DFT results

According to PBEsol on HSE06 geometries, the Ti$_\text{Hf}$-Li$_\text{i}$ complex in monoclinic hafnium oxide (P2$_{1}$/c) (charge 0, spin 1/2, about C1 symmetry, nucleus: Ti with 7 O at 2.02 to 2.41 Å and 1 Li at 2.31 Å, part of the defect and with the most spin) (remark: transition-metal guests' couplings missed their lab check; the orbital term is left out, and may be large) has a ⁴⁷Ti anisotropic hyperfine coupling b (A∥ = a + 2b) of -14.6 MHz. According to HSE06, the Co$_\text{Ba}$ defect in rhombohedral barium titanate (remark: less sure for a partly filled d or f shell; the host's gap is unsure; this method missed its lab check) has a charge-state transition level (1−/0) referenced to the VBM of 3.86 eV and a charge-state transition level (1−/0) under the CBM of 0.30 eV. According to r2SCAN + T-matrix and Boltzmann transport, the Pt$_\text{Ga}$ defect in zincblende gallium arsenide (defects of charge +1 at 1 × 10²⁰ cm⁻³, no scattering by free electrons or holes) (remark: this method missed its lab check on dopants that give free carriers; rough, as its electronic state depends on the k-points; rough, as its distortion may be an artifact of one k-point; sensitive to a small gap between the defect's levels) has a κ$_{L}$ (300 K, defect mass perturbation only) of 25.8 W/m·K. At the harmonic transition-state theory on optB88-vdW//rev-vdW-DF2 level, the reaction cyclo[C(CH2CH3)(SiI)CHCHCHCH]* → (EtCp)* + SiI* on Co/Si-terminated CoSi2(110) (remark: the same calculation in rev-vdW-DF2 missed its lab check on barriers; the barrier may be too low, as DFT didn't follow the whole path) shows a log10(k$_{f}$/s⁻¹) at 200 °C of 5.5, a log10(k$_{f}$/s⁻¹) at 300 °C of 6.9, a log10(k$_{f}$/s⁻¹) at 400 °C of 7.9 and a log10 of the reverse reaction rate per site in s⁻¹ at unit coverages and 300 °C of 4.8.